[HSE06, as a correction to r2SCAN] monoclinic magnesium metasilicate (MgSiO3) (C2/c), (1 0 0)-oriented surface (remark: a learned potential puts a cut that couldn't be used 0.43 J/m² lower; the crystal distorts in a learned potential): depth of the HSE06 conduction band minimum below the vacuum level = 1.97 eV, HSE06 ionization potential = 8.08 eV
[HSE06, as a correction to r2SCAN] (1 1 0) tetragonal BaSrCaWO6 surface (I-4) (remark: from the mean of two faces 1.4 eV apart; about 1.3 eV more on a face of like energy): depth of the HSE06 conduction band minimum below the vacuum level = 1.46 eV, HSE06 ionization potential of the most stable surface = 6.02 eV
[HSE06, as a correction to r2SCAN] (1 0 1) orthorhombic CaNb3O6 surface (Immm): depth of the HSE06 conduction band minimum below the vacuum level = 2.96 eV, HSE06 ionization potential of the most stable surface = 3.45 eV
[HSE06, as a correction to r2SCAN] (1 0 1) tetragonal Cu2AlBS4 surface (I-4) (remark: from the mean of two faces 0.3 eV apart): depth of the HSE06 conduction band minimum below the vacuum level = 3.22 eV, HSE06 ionization potential of the most stable surface = 6.24 eV